CuGeI3 in P-3m1, #164 was studied in HSE06, where its theoretical least direct gap equals 2.33 eV.
Within HSE06, LaSBr in P21/c is found to have a theoretical least direct gap of 3.78 eV.
Within HSE06, TlBF4 in Pnma is found to have a theoretical least direct gap of 6.85 eV.
RbSiHS in P21/m was studied in HSE06, where its theoretical least direct gap equals 1.96 eV.